rev-vdW-DF2 predicts that Ni(EtCp)2 adsorbed on Ni/Si-terminated NiSi(111) precovered with 3.9 I per nm² (1.54 nm² cell) has a shortest bond from adsorbate C to surface Si of 1.97 Å, a longest C-C bond length within the adsorbate of 1.55 Å and a longest Ni-C bond length within the adsorbate of 2.14 Å.